Relaxed structures from a DFT study of an adlayer of N(CH3)2 on Al-terminated Ni2Al3(10-11)

They can include metastable forms and reference structures, such as a clean host or a free molecule. Learned potentials proposed many of the starting structures, and made any amorphous part.

A slab (Al60C8H24N4Ni30), relaxed in rev-vdW-DF2 with the first 50 atoms held:
126
Lattice="11.7163 0 0 -5.5533 10.3166 0 0 0 25" pbc="T T F"
Al 5.361 1.13 6
Al 1.908 3.193 6
Al -1.546 5.256 6
Al 6.716 7.32 6
Al 3.262 9.383 6
Al 2.685 0.572 6.107
Al 8.154 1.882 6.054
Al -0.769 2.635 6.107
Al 4.7 3.946 6.054
Al 7.493 4.698 6.107
Al 1.246 6.009 6.054
Al 4.039 6.762 6.107
Al -2.208 8.072 6.054
Al 0.585 8.825 6.107
Al 6.055 10.136 6.054
Ni 9.837 0.777 7.418
Ni 6.383 2.841 7.418
Ni 2.929 4.904 7.418
Ni -0.524 6.967 7.418
Ni -3.978 9.031 7.418
Ni 7.162 0.221 7.528
Ni 3.708 2.284 7.528
Ni 0.254 4.348 7.528
Ni -3.2 6.411 7.528
Ni 5.063 8.474 7.528
Al 2.598 0.427 8.839
Al -0.856 2.49 8.839
Al 7.407 4.553 8.839
Al 3.953 6.617 8.839
Al 0.499 8.68 8.839
Al 5.391 1.179 8.892
Al 8.184 1.932 8.946
Al 1.937 3.243 8.892
Al 4.73 3.995 8.946
Al -1.517 5.306 8.892
Al 1.276 6.059 8.946
Al 6.746 7.369 8.892
Al -2.178 8.122 8.946
Al 3.292 9.433 8.892
Al 6.085 10.185 8.946
Ni 7.074 0.074 10.257
Ni 3.62 2.138 10.257
Ni 0.166 4.201 10.257
Ni -3.287 6.264 10.257
Ni 4.975 8.328 10.257
Ni 0.945 1.582 10.366
Ni 9.207 3.645 10.366
Ni 5.753 5.708 10.366
Ni 2.299 7.771 10.366
Ni -1.155 9.835 10.366
Al 8.118 1.817 11.612
Al 1.177 5.938 11.647
Al 3.934 6.577 11.642
Al 6.005 10.071 11.622
Al 2.633 0.483 11.745
Al 5.451 1.241 11.685
Al -0.861 2.47 11.682
Al 4.636 3.842 11.682
Al 6.746 7.458 11.682
Al -2.256 7.961 11.705
Al 0.515 8.707 11.748
Al 1.939 3.289 11.795
Al 7.468 4.631 11.773
Al -1.489 5.333 11.838
Al 3.311 9.461 11.821
Ni 5.683 5.512 13.127
Ni 6.415 2.98 13.2
Ni 9.079 3.476 13.211
Ni 2.194 7.585 13.163
Ni -3.916 9.109 13.152
Ni -1.256 9.672 13.163
Ni 9.903 0.851 13.29
Ni 0.856 1.358 13.259
Ni 2.991 4.984 13.3
Ni -0.518 7.092 13.424
Al 7.033 7.114 14.243
Al 5.243 1.212 14.276
Al 7.888 1.531 14.257
Al -0.638 2.852 14.321
Al 0.957 5.558 14.346
Al 4.221 6.931 14.254
Al 5.858 9.675 14.304
Al 2.073 3.066 14.492
Al 0.669 8.93 14.54
Al 4.653 3.864 14.627
Al -1.845 5.357 14.586
Al 3.244 9.33 14.622
Al 2.657 0.442 14.653
Al -2.305 8.134 14.719
Al 7.299 4.479 14.948
H 2.153 6.872 16.23
N 1.941 8.991 16.195
H 9.453 2.747 16.317
N 5.689 4.242 16.303
N 8.858 4.799 16.287
N -2.667 9.509 16.258
H 5.26 6.326 16.492
H -4.725 9.021 16.535
H -0.63 10.002 16.565
H 7.385 0.718 16.727
H 6.076 2.199 16.706
H -3.513 6.725 16.859
C 2.077 7.719 16.929
C 9.369 3.609 16.999
C 5.226 5.4 17.09
C -3.858 9.376 17.117
C 5.753 3.105 17.237
C -1.539 9.809 17.153
C 1.949 10.055 17.21
C -3.029 5.846 17.307
H -1.348 3.802 17.433
H 4.185 5.248 17.438
H 1.434 0.032 17.575
H 1.205 7.552 17.588
H 2.989 7.719 17.556
H 4.76 2.901 17.681
H -2.05 6.156 17.724
H 3.812 0.392 17.764
H 8.69 3.322 17.822
H -1.341 8.962 17.839
H 2.91 10.056 17.759
H -3.681 8.654 17.935
H 5.859 5.556 17.981
H 1.138 9.925 17.95
H 6.461 3.306 18.063
H 8.065 5.489 18.147

A slab (Al60C8H24N4Ni30), relaxed in rev-vdW-DF2 with the first 50 atoms held:
126
Lattice="11.7163 0 0 -5.5533 10.3166 0 0 0 25" pbc="T T F"
Al 5.361 1.13 6
Al 1.908 3.193 6
Al -1.546 5.256 6
Al 6.716 7.32 6
Al 3.262 9.383 6
Al 2.685 0.572 6.107
Al 8.154 1.882 6.054
Al -0.769 2.635 6.107
Al 4.7 3.946 6.054
Al 7.493 4.698 6.107
Al 1.246 6.009 6.054
Al 4.039 6.762 6.107
Al -2.208 8.072 6.054
Al 0.585 8.825 6.107
Al 6.055 10.136 6.054
Ni 9.837 0.777 7.418
Ni 6.383 2.841 7.418
Ni 2.929 4.904 7.418
Ni -0.524 6.967 7.418
Ni -3.978 9.031 7.418
Ni 7.162 0.221 7.528
Ni 3.708 2.284 7.528
Ni 0.254 4.348 7.528
Ni -3.2 6.411 7.528
Ni 5.063 8.474 7.528
Al 2.598 0.427 8.839
Al -0.856 2.49 8.839
Al 7.407 4.553 8.839
Al 3.953 6.617 8.839
Al 0.499 8.68 8.839
Al 5.391 1.179 8.892
Al 8.184 1.932 8.946
Al 1.937 3.243 8.892
Al 4.73 3.995 8.946
Al -1.517 5.306 8.892
Al 1.276 6.059 8.946
Al 6.746 7.369 8.892
Al -2.178 8.122 8.946
Al 3.292 9.433 8.892
Al 6.085 10.185 8.946
Ni 7.074 0.074 10.257
Ni 3.62 2.138 10.257
Ni 0.166 4.201 10.257
Ni -3.287 6.264 10.257
Ni 4.975 8.328 10.257
Ni 0.945 1.582 10.366
Ni 9.207 3.645 10.366
Ni 5.753 5.708 10.366
Ni 2.299 7.771 10.366
Ni -1.155 9.835 10.366
Al 8.132 1.816 11.601
Al 1.185 5.948 11.603
Al 3.942 6.599 11.629
Al 5.444 1.227 11.68
Al 4.636 3.836 11.655
Al 7.456 4.603 11.728
Al 6.76 7.462 11.673
Al -2.253 7.949 11.716
Al 0.503 8.709 11.747
Al 6.005 10.086 11.651
Al 2.619 0.488 11.776
Al -0.829 2.516 11.774
Al 1.96 3.287 11.774
Al 3.315 9.467 11.828
Al -1.49 5.318 11.878
Ni 6.381 2.949 13.127
Ni 5.687 5.533 13.075
Ni 2.181 7.586 13.144
Ni 9.067 3.46 13.237
Ni 3.053 4.982 13.238
Ni -3.911 9.08 13.198
Ni -1.277 9.659 13.181
Ni 9.896 0.873 13.336
Ni 0.836 1.362 13.356
Ni -0.52 7.071 13.424
Al 7.829 1.492 14.224
Al 1.015 5.531 14.224
Al 5.179 1.236 14.274
Al 4.186 6.903 14.252
Al 6.955 7.159 14.257
Al 2.107 3.078 14.447
Al 5.857 9.711 14.353
Al 0.663 8.938 14.529
Al -0.692 2.823 14.557
Al 4.694 3.899 14.628
Al 3.246 9.312 14.624
Al 2.633 0.397 14.715
Al 7.306 4.535 14.665
Al -1.796 5.303 14.689
Al -2.275 8.073 14.758
N -1.189 3.921 16.203
N 5.896 4.277 16.226
H 2.119 6.849 16.186
N 1.94 8.97 16.185
H 8.638 2.967 16.343
N -2.635 9.414 16.292
H 5.525 6.369 16.45
H 6.192 2.213 16.592
H 0.709 4.77 16.648
H -4.678 8.876 16.577
H -0.619 10 16.578
H 7.413 0.69 16.741
C 2.06 7.686 16.899
C 9.427 3.358 17.003
C 5.625 5.458 17.063
C 5.986 3.135 17.151
C -0.17 4.362 17.169
C -3.787 9.137 17.169
C -1.5 9.723 17.175
C 1.964 10.021 17.212
H 2.975 7.663 17.522
H 9.786 2.522 17.634
H 4.687 5.326 17.637
H 1.188 7.522 17.56
H 5.029 2.994 17.691
H 8.981 4.125 17.665
H 3.819 0.259 17.842
H 0.176 3.52 17.798
H -0.581 5.146 17.834
H 6.448 5.628 17.784
H -3.572 8.288 17.845
H -1.239 8.852 17.807
H -4.026 10.021 17.79
H 2.927 10.003 17.758
H 6.781 3.287 17.904
H 1.154 9.894 17.953

A slab (Al60C8H24N4Ni30), relaxed in rev-vdW-DF2 with the first 50 atoms held:
126
Lattice="11.7163 0 0 -5.5533 10.3166 0 0 0 25" pbc="T T F"
Al 5.361 1.13 6
Al 1.908 3.193 6
Al -1.546 5.256 6
Al 6.716 7.32 6
Al 3.262 9.383 6
Al 2.685 0.572 6.107
Al 8.154 1.882 6.054
Al -0.769 2.635 6.107
Al 4.7 3.946 6.054
Al 7.493 4.698 6.107
Al 1.246 6.009 6.054
Al 4.039 6.762 6.107
Al -2.208 8.072 6.054
Al 0.585 8.825 6.107
Al 6.055 10.136 6.054
Ni 9.837 0.777 7.418
Ni 6.383 2.841 7.418
Ni 2.929 4.904 7.418
Ni -0.524 6.967 7.418
Ni -3.978 9.031 7.418
Ni 7.162 0.221 7.528
Ni 3.708 2.284 7.528
Ni 0.254 4.348 7.528
Ni -3.2 6.411 7.528
Ni 5.063 8.474 7.528
Al 2.598 0.427 8.839
Al -0.856 2.49 8.839
Al 7.407 4.553 8.839
Al 3.953 6.617 8.839
Al 0.499 8.68 8.839
Al 5.391 1.179 8.892
Al 8.184 1.932 8.946
Al 1.937 3.243 8.892
Al 4.73 3.995 8.946
Al -1.517 5.306 8.892
Al 1.276 6.059 8.946
Al 6.746 7.369 8.892
Al -2.178 8.122 8.946
Al 3.292 9.433 8.892
Al 6.085 10.185 8.946
Ni 7.074 0.074 10.257
Ni 3.62 2.138 10.257
Ni 0.166 4.201 10.257
Ni -3.287 6.264 10.257
Ni 4.975 8.328 10.257
Ni 0.945 1.582 10.366
Ni 9.207 3.645 10.366
Ni 5.753 5.708 10.366
Ni 2.299 7.771 10.366
Ni -1.155 9.835 10.366
Al 8.113 1.813 11.598
Al 1.187 5.955 11.627
Al -2.229 8.017 11.623
Al -0.867 2.46 11.66
Al 1.942 3.327 11.669
Al 4.642 3.848 11.681
Al 7.423 4.588 11.715
Al 3.982 6.67 11.748
Al 6.803 7.427 11.685
Al 5.963 10.024 11.689
Al 2.663 0.474 11.76
Al 5.423 1.231 11.778
Al -1.5 5.343 11.831
Al 0.512 8.714 11.775
Al 3.286 9.458 11.859
Ni 0.873 1.387 13.101
Ni 9.095 3.458 13.138
Ni 2.992 4.949 13.168
Ni 5.644 5.553 13.15
Ni 2.21 7.563 13.242
Ni -3.982 9.145 13.159
Ni 6.404 3.013 13.303
Ni -0.462 7.058 13.338
Ni 9.908 0.814 13.357
Ni -1.298 9.626 13.362
Al 7.84 1.444 14.209
Al 2.162 3.023 14.243
Al -0.628 2.749 14.285
Al 1.06 5.575 14.307
Al 6.527 7.429 14.285
Al -2.533 7.664 14.255
Al 5.124 1.268 14.44
Al 7.596 4.846 14.496
Al -1.543 5.165 14.628
Al 0.702 8.98 14.557
Al 2.521 0.413 14.714
Al 4.655 3.95 14.684
Al 3.985 6.556 14.677
Al 3.398 9.208 14.686
Al 6.049 10.077 14.702
H 8.972 2.707 16.171
N 8.848 4.832 16.178
N 1.887 9.099 16.206
N 1.172 0.163 16.26
N 4.31 5.19 16.263
H 1.966 6.988 16.376
H 0.71 2.232 16.5
H 6.289 5.901 16.537
H 7.261 0.862 16.619
H 2.302 4.543 16.585
H -3.996 8.429 16.59
H -2.873 6.869 16.745
C 8.932 3.542 16.887
C 1.927 7.877 17.023
C 0.891 1.333 17.11
C 5.447 5.522 17.135
C 3.225 4.739 17.154
C -2.823 5.876 17.211
C -4.142 9.348 17.171
C 1.782 10.22 17.154
H 8.054 3.399 17.545
H -1.874 3.491 17.513
H -0.006 1.153 17.734
H 3.508 3.801 17.669
H 5.788 4.634 17.703
H 1.023 7.794 17.657
H 2.815 7.866 17.684
H 1.743 1.546 17.783
H -1.872 5.814 17.775
H 6.707 9.191 17.841
H -3.247 9.522 17.798
H 0.881 10.123 17.789
H 2.67 10.252 17.814
H 3.006 5.497 17.927
H 8.065 5.783 17.936
H 5.172 6.31 17.862

A slab (Al60C8H24N4Ni30), relaxed in rev-vdW-DF2 with the first 50 atoms held:
126
Lattice="11.7163 0 0 -5.5533 10.3166 0 0 0 25" pbc="T T F"
Al 5.361 1.13 6
Al 1.908 3.193 6
Al -1.546 5.256 6
Al 6.716 7.32 6
Al 3.262 9.383 6
Al 2.685 0.572 6.107
Al 8.154 1.882 6.054
Al -0.769 2.635 6.107
Al 4.7 3.946 6.054
Al 7.493 4.698 6.107
Al 1.246 6.009 6.054
Al 4.039 6.762 6.107
Al -2.208 8.072 6.054
Al 0.585 8.825 6.107
Al 6.055 10.136 6.054
Ni 9.837 0.777 7.418
Ni 6.383 2.841 7.418
Ni 2.929 4.904 7.418
Ni -0.524 6.967 7.418
Ni -3.978 9.031 7.418
Ni 7.162 0.221 7.528
Ni 3.708 2.284 7.528
Ni 0.254 4.348 7.528
Ni -3.2 6.411 7.528
Ni 5.063 8.474 7.528
Al 2.598 0.427 8.839
Al -0.856 2.49 8.839
Al 7.407 4.553 8.839
Al 3.953 6.617 8.839
Al 0.499 8.68 8.839
Al 5.391 1.179 8.892
Al 8.184 1.932 8.946
Al 1.937 3.243 8.892
Al 4.73 3.995 8.946
Al -1.517 5.306 8.892
Al 1.276 6.059 8.946
Al 6.746 7.369 8.892
Al -2.178 8.122 8.946
Al 3.292 9.433 8.892
Al 6.085 10.185 8.946
Ni 7.074 0.074 10.257
Ni 3.62 2.138 10.257
Ni 0.166 4.201 10.257
Ni -3.287 6.264 10.257
Ni 4.975 8.328 10.257
Ni 0.945 1.582 10.366
Ni 9.207 3.645 10.366
Ni 5.753 5.708 10.366
Ni 2.299 7.771 10.366
Ni -1.155 9.835 10.366
Al 8.143 1.821 11.61
Al 1.186 5.938 11.64
Al 3.94 6.593 11.638
Al 5.991 10.091 11.634
Al 5.455 1.233 11.682
Al 4.639 3.838 11.672
Al 6.752 7.465 11.672
Al -2.264 7.972 11.701
Al 0.511 8.712 11.732
Al 2.623 0.494 11.766
Al -0.82 2.55 11.819
Al 1.964 3.295 11.758
Al 7.479 4.606 11.757
Al -1.486 5.351 11.792
Al 3.303 9.456 11.824
Ni 6.393 2.957 13.146
Ni 5.695 5.53 13.09
Ni 2.18 7.578 13.155
Ni -3.919 9.094 13.179
Ni -1.269 9.676 13.17
Ni 9.877 0.844 13.277
Ni 0.834 1.369 13.314
Ni 9.08 3.432 13.339
Ni 3.017 4.986 13.278
Ni -0.497 7.104 13.359
Al 7.826 1.471 14.236
Al 6.99 7.15 14.248
Al 5.162 1.258 14.276
Al 0.975 5.556 14.342
Al 4.198 6.904 14.26
Al 5.855 9.716 14.334
Al 2.099 3.075 14.421
Al -1.789 5.377 14.465
Al 0.671 8.96 14.518
Al 3.249 9.301 14.629
Al 2.618 0.403 14.696
Al -0.77 2.572 14.729
Al 4.701 3.913 14.653
Al 7.332 4.522 14.719
Al -2.269 8.101 14.727
N 5.933 4.296 16.244
H 2.112 6.828 16.189
N 1.924 8.953 16.18
N -2.644 9.425 16.27
H 5.545 6.386 16.464
H -4.684 8.868 16.55
H 6.245 2.235 16.613
N -0.827 2.43 16.583
H 8.792 2.504 16.65
H -0.635 10.035 16.567
H 7.374 0.669 16.748
H 1.253 2.35 16.932
C 2.035 7.668 16.896
C 5.665 5.481 17.081
C -3.796 9.131 17.145
C 6.064 3.161 17.176
C -1.515 9.746 17.16
C 1.941 9.999 17.214
C 9.665 2.703 17.294
C 0.316 2.632 17.443
H 1.152 7.501 17.541
H 2.939 7.648 17.534
H 9.581 3.766 17.629
H 4.739 5.341 17.67
H 3.79 0.276 17.827
H 5.133 3.026 17.758
H 0.428 3.693 17.772
H 6.499 5.66 17.785
H -3.573 8.278 17.812
H -1.247 8.877 17.79
H -4.045 10.007 17.771
H 2.906 9.993 17.753
H 6.896 3.32 17.885
H 1.136 9.857 17.957
H 9.568 2.069 18.201
H 0.238 2.015 18.363

A slab (Al60C10H30N5Ni30), relaxed in rev-vdW-DF2 with the first 50 atoms held:
135
Lattice="11.7163 0 0 -5.5533 10.3166 0 0 0 25" pbc="T T F"
Al 5.361 1.13 6
Al 1.908 3.193 6
Al -1.546 5.256 6
Al 6.716 7.32 6
Al 3.262 9.383 6
Al 2.685 0.572 6.107
Al 8.154 1.882 6.054
Al -0.769 2.635 6.107
Al 4.7 3.946 6.054
Al 7.493 4.698 6.107
Al 1.246 6.009 6.054
Al 4.039 6.762 6.107
Al -2.208 8.072 6.054
Al 0.585 8.825 6.107
Al 6.055 10.136 6.054
Ni 9.837 0.777 7.418
Ni 6.383 2.841 7.418
Ni 2.929 4.904 7.418
Ni -0.524 6.967 7.418
Ni -3.978 9.031 7.418
Ni 7.162 0.221 7.528
Ni 3.708 2.284 7.528
Ni 0.254 4.348 7.528
Ni -3.2 6.411 7.528
Ni 5.063 8.474 7.528
Al 2.598 0.427 8.839
Al -0.856 2.49 8.839
Al 7.407 4.553 8.839
Al 3.953 6.617 8.839
Al 0.499 8.68 8.839
Al 5.391 1.179 8.892
Al 8.184 1.932 8.946
Al 1.937 3.243 8.892
Al 4.73 3.995 8.946
Al -1.517 5.306 8.892
Al 1.276 6.059 8.946
Al 6.746 7.369 8.892
Al -2.178 8.122 8.946
Al 3.292 9.433 8.892
Al 6.085 10.185 8.946
Ni 7.074 0.074 10.257
Ni 3.62 2.138 10.257
Ni 0.166 4.201 10.257
Ni -3.287 6.264 10.257
Ni 4.975 8.328 10.257
Ni 0.945 1.582 10.366
Ni 9.207 3.645 10.366
Ni 5.753 5.708 10.366
Ni 2.299 7.771 10.366
Ni -1.155 9.835 10.366
Al 8.148 1.819 11.629
Al 1.166 5.957 11.616
Al 3.927 6.575 11.605
Al 6.006 10.097 11.635
Al 5.451 1.228 11.678
Al 4.633 3.83 11.656
Al 7.463 4.599 11.742
Al 6.752 7.466 11.678
Al -2.257 7.962 11.715
Al 2.632 0.476 11.777
Al -0.821 2.558 11.82
Al 1.96 3.304 11.75
Al -1.502 5.343 11.836
Al 0.51 8.729 11.754
Al 3.314 9.47 11.815
Ni 6.395 2.936 13.129
Ni 5.663 5.517 13.051
Ni 2.201 7.593 13.133
Ni 3.02 5.004 13.245
Ni -3.883 9.083 13.215
Ni 9.904 0.864 13.304
Ni 0.826 1.38 13.311
Ni -0.524 7.086 13.314
Ni -1.279 9.623 13.26
Ni 9.085 3.481 13.357
Al 4.237 6.956 14.198
Al 7.031 7.119 14.23
Al 5.266 1.173 14.282
Al 7.89 1.559 14.291
Al 0.967 5.569 14.271
Al 5.856 9.675 14.318
Al 2.06 3.121 14.411
Al 4.662 3.836 14.596
Al -1.796 5.421 14.603
Al 0.664 8.811 14.572
Al 3.222 9.36 14.603
Al 2.627 0.474 14.668
Al -0.74 2.708 14.721
Al 7.263 4.548 14.681
Al -2.256 8.131 15.002
N 5.823 4.271 16.209
H 2.49 6.816 16.215
N 2.001 8.899 16.205
N -1.936 6.546 16.315
N -2.746 9.678 16.338
H 5.286 6.325 16.423
H 0.143 6.881 16.424
H 6.365 2.267 16.587
N -0.833 2.823 16.589
H -4.769 9.03 16.554
H 8.901 2.134 16.694
H -0.754 10.296 16.715
H 7.09 0.551 16.811
H 7.742 6.263 16.797
H 1.084 3.631 16.934
C 2.443 7.675 16.904
C 5.335 5.399 17.021
C 6.051 3.16 17.145
C -0.687 6.619 17.09
C -3.97 9.508 17.146
C 9.799 2.226 17.328
C -2.989 6.18 17.275
H 3.45 7.824 17.336
C 1.833 9.911 17.258
C -1.699 10.156 17.258
H 4.323 5.186 17.416
H 1.21 0.164 17.514
C 0.297 3.06 17.457
H 8.864 5.142 17.634
H -0.456 5.651 17.565
H 3.575 0.81 17.709
H 10.042 1.204 17.703
H 5.125 2.908 17.698
H 1.76 7.421 17.733
H 0.765 2.123 17.835
H 2.778 10.062 17.811
H 6.836 3.414 17.881
H 5.998 5.59 17.884
H -0.754 7.386 17.884
H -3.778 8.868 18.024
H 1.062 9.603 17.988
H -1.531 9.436 18.08
H 9.522 2.833 18.218
H -2.972 6.846 18.157
H -0.001 3.64 18.358

A slab (Al60C10H30N5Ni30), relaxed in rev-vdW-DF2 with the first 50 atoms held:
135
Lattice="11.7163 0 0 -5.5533 10.3166 0 0 0 25" pbc="T T F"
Al 5.361 1.13 6
Al 1.908 3.193 6
Al -1.546 5.256 6
Al 6.716 7.32 6
Al 3.262 9.383 6
Al 2.685 0.572 6.107
Al 8.154 1.882 6.054
Al -0.769 2.635 6.107
Al 4.7 3.946 6.054
Al 7.493 4.698 6.107
Al 1.246 6.009 6.054
Al 4.039 6.762 6.107
Al -2.208 8.072 6.054
Al 0.585 8.825 6.107
Al 6.055 10.136 6.054
Ni 9.837 0.777 7.418
Ni 6.383 2.841 7.418
Ni 2.929 4.904 7.418
Ni -0.524 6.967 7.418
Ni -3.978 9.031 7.418
Ni 7.162 0.221 7.528
Ni 3.708 2.284 7.528
Ni 0.254 4.348 7.528
Ni -3.2 6.411 7.528
Ni 5.063 8.474 7.528
Al 2.598 0.427 8.839
Al -0.856 2.49 8.839
Al 7.407 4.553 8.839
Al 3.953 6.617 8.839
Al 0.499 8.68 8.839
Al 5.391 1.179 8.892
Al 8.184 1.932 8.946
Al 1.937 3.243 8.892
Al 4.73 3.995 8.946
Al -1.517 5.306 8.892
Al 1.276 6.059 8.946
Al 6.746 7.369 8.892
Al -2.178 8.122 8.946
Al 3.292 9.433 8.892
Al 6.085 10.185 8.946
Ni 7.074 0.074 10.257
Ni 3.62 2.138 10.257
Ni 0.166 4.201 10.257
Ni -3.287 6.264 10.257
Ni 4.975 8.328 10.257
Ni 0.945 1.582 10.366
Ni 9.207 3.645 10.366
Ni 5.753 5.708 10.366
Ni 2.299 7.771 10.366
Ni -1.155 9.835 10.366
Al 8.148 1.819 11.629
Al 1.166 5.957 11.616
Al 3.927 6.575 11.605
Al 6.006 10.097 11.635
Al 5.451 1.228 11.678
Al 1.96 3.304 11.75
Al 4.634 3.83 11.656
Al 7.463 4.599 11.742
Al 6.752 7.466 11.679
Al -2.257 7.962 11.715
Al 2.633 0.476 11.778
Al -0.821 2.558 11.82
Al -1.501 5.343 11.836
Al 0.51 8.729 11.754
Al 3.314 9.47 11.815
Ni 6.395 2.936 13.129
Ni 5.663 5.517 13.051
Ni 2.201 7.593 13.133
Ni 3.02 5.004 13.245
Ni -3.883 9.083 13.215
Ni 9.905 0.864 13.304
Ni 0.826 1.379 13.311
Ni -0.523 7.086 13.314
Ni -1.279 9.623 13.26
Ni 9.085 3.481 13.357
Al 4.237 6.955 14.198
Al 7.031 7.12 14.23
Al 5.265 1.174 14.281
Al 7.891 1.559 14.291
Al 0.968 5.569 14.27
Al 5.857 9.676 14.319
Al 2.062 3.12 14.41
Al 4.662 3.837 14.596
Al -1.795 5.42 14.602
Al 0.665 8.812 14.571
Al 3.224 9.36 14.602
Al 2.627 0.472 14.67
Al -0.739 2.709 14.72
Al 7.263 4.548 14.681
Al -2.254 8.128 15.002
N 5.822 4.272 16.209
H 2.49 6.818 16.217
N 2.003 8.902 16.204
N -1.934 6.541 16.314
N -2.741 9.673 16.339
H 5.284 6.326 16.422
H 0.145 6.878 16.423
H 6.362 2.268 16.589
N -0.83 2.834 16.589
H -4.764 9.028 16.558
H 8.9 2.155 16.701
H -0.748 10.291 16.711
H 7.099 0.556 16.808
H 7.745 6.251 16.798
H 1.093 3.63 16.93
C 2.443 7.678 16.905
C 5.334 5.399 17.02
C 6.048 3.16 17.146
C -0.685 6.613 17.089
C -3.962 9.499 17.15
C 9.803 2.237 17.331
C -2.986 6.169 17.275
H 3.45 7.825 17.338
C 1.839 9.916 17.256
C -1.691 10.149 17.256
H 4.322 5.186 17.416
H 1.223 0.153 17.529
C 0.306 3.059 17.453
H 8.871 5.129 17.628
H -0.452 5.644 17.561
H 3.584 0.803 17.711
H 10.044 1.212 17.695
H 5.122 2.909 17.698
H 1.758 7.426 17.734
H 0.772 2.116 17.819
H 2.785 10.065 17.807
H 6.833 3.414 17.882
H 5.996 5.591 17.884
H -0.753 7.378 17.886
H -3.767 8.851 18.022
H 1.068 9.611 17.987
H -1.52 9.427 18.076
H 9.535 2.84 18.226
H -2.968 6.83 18.16
H 0.016 3.632 18.36

A slab (Al60C10H30N5Ni30), relaxed in rev-vdW-DF2 with the first 50 atoms held:
135
Lattice="11.7163 0 0 -5.5533 10.3166 0 0 0 25" pbc="T T F"
Al 5.361 1.13 6
Al 1.908 3.193 6
Al -1.546 5.256 6
Al 6.716 7.32 6
Al 3.262 9.383 6
Al 2.685 0.572 6.107
Al 8.154 1.882 6.054
Al -0.769 2.635 6.107
Al 4.7 3.946 6.054
Al 7.493 4.698 6.107
Al 1.246 6.009 6.054
Al 4.039 6.762 6.107
Al -2.208 8.072 6.054
Al 0.585 8.825 6.107
Al 6.055 10.136 6.054
Ni 9.837 0.777 7.418
Ni 6.383 2.841 7.418
Ni 2.929 4.904 7.418
Ni -0.524 6.967 7.418
Ni -3.978 9.031 7.418
Ni 7.162 0.221 7.528
Ni 3.708 2.284 7.528
Ni 0.254 4.348 7.528
Ni -3.2 6.411 7.528
Ni 5.063 8.474 7.528
Al 2.598 0.427 8.839
Al -0.856 2.49 8.839
Al 7.407 4.553 8.839
Al 3.953 6.617 8.839
Al 0.499 8.68 8.839
Al 5.391 1.179 8.892
Al 8.184 1.932 8.946
Al 1.937 3.243 8.892
Al 4.73 3.995 8.946
Al -1.517 5.306 8.892
Al 1.276 6.059 8.946
Al 6.746 7.369 8.892
Al -2.178 8.122 8.946
Al 3.292 9.433 8.892
Al 6.085 10.185 8.946
Ni 7.074 0.074 10.257
Ni 3.62 2.138 10.257
Ni 0.166 4.201 10.257
Ni -3.287 6.264 10.257
Ni 4.975 8.328 10.257
Ni 0.945 1.582 10.366
Ni 9.207 3.645 10.366
Ni 5.753 5.708 10.366
Ni 2.299 7.771 10.366
Ni -1.155 9.835 10.366
Al 8.126 1.822 11.609
Al 1.188 5.949 11.599
Al 6 10.073 11.623
Al 2.633 0.478 11.741
Al 5.448 1.245 11.685
Al -0.842 2.499 11.73
Al 4.623 3.843 11.687
Al 3.938 6.576 11.651
Al 6.741 7.451 11.684
Al -2.267 7.968 11.686
Al 0.514 8.713 11.728
Al 1.932 3.281 11.83
Al 7.475 4.625 11.788
Al -1.5 5.348 11.825
Al 3.313 9.468 11.825
Ni 5.682 5.504 13.138
Ni 2.193 7.591 13.139
Ni 0.859 1.371 13.218
Ni 6.392 2.974 13.206
Ni 9.097 3.45 13.214
Ni -3.919 9.089 13.154
Ni -1.264 9.672 13.15
Ni 9.914 0.867 13.323
Ni 2.976 4.966 13.323
Ni -0.533 7.138 13.345
Al 7.864 1.513 14.239
Al 0.904 5.571 14.194
Al 5.203 1.218 14.273
Al 4.193 6.904 14.267
Al 7.012 7.116 14.252
Al 5.87 9.685 14.304
Al -0.592 2.859 14.464
Al 0.677 8.941 14.509
Al 2.067 3.013 14.607
Al 4.625 3.866 14.642
Al -1.839 5.327 14.563
Al 3.257 9.322 14.617
Al 2.642 0.381 14.652
Al -2.288 8.087 14.699
Al 7.263 4.463 14.93
H 9.324 2.643 16.242
N 0.654 3.004 16.151
H 2.142 6.884 16.196
N 1.94 8.999 16.178
N 5.642 4.23 16.326
N 8.793 4.715 16.256
N -2.609 9.403 16.276
H 0.584 0.908 16.364
H 5.269 6.324 16.511
H -0.598 10.036 16.5
H 0.537 5.095 16.552
H 7.375 0.725 16.709
H 5.977 2.178 16.745
H -4.619 8.796 16.664
H -3.536 6.631 16.845
C 2.066 7.723 16.904
C 0.691 1.805 16.991
C 9.129 3.459 16.956
C 0.787 4.15 17.063
C 5.18 5.395 17.099
C -1.451 9.728 17.121
C -3.709 9.098 17.209
C 1.955 10.062 17.192
C 5.62 3.085 17.252
C 8.612 5.733 17.298
H 1.824 4.227 17.447
H 4.12 5.277 17.401
H 2.972 7.715 17.539
H 1.645 1.735 17.55
H 4.59 2.885 17.61
H 8.299 3.143 17.612
H -1.699 3.585 17.595
H 1.188 7.556 17.558
H -0.136 1.803 17.728
H -1.144 8.856 17.732
H 2.924 10.072 17.727
H 3.873 0.247 17.811
H -2.137 6 17.77
H -3.946 9.968 17.841
H 0.117 4.061 17.938
H -3.426 8.283 17.895
H 1.156 9.927 17.944
H 5.775 5.527 18.021
H 6.251 3.273 18.14
H 7.936 5.381 18.098
